First-principles data

* wurtsalt ZnZrN₂ (P3m1): HSE06 with spin-orbit coupling Rashba-like share of the spin pattern at the top of the valence band (HSE06 hybrid functional) 0.00 %
* Cu3NbSe2S2 (Cmm2): HSE06 with spin-orbit coupling Rashba-like share of the spin pattern at the top of the valence band (HSE06 hybrid functional) 74 %